{"formula": "VInSr2O6", "sg": "Fm-3m", "case": "applied [110]–[001] shear of +0.75%", "xc": "DFT (r2SCAN)", "remark": "doubtful", "effective mass of electrons [m_e]": 2.30}
{"formula": "AgK2Sb", "sg": "Cmcm", "xc": "DFT (PBE)", "effective mass of electrons [m_e]": 0.42}